## CaMnFeSi<sub>2</sub> (space group I-4m2), Cr<sub>Fe</sub>, sublattice concentration 1/5
HSE06 hybrid DFT results
remark: doubtful: it includes the strain energy of another functional's geometry
substitutional energy: -0.4 eV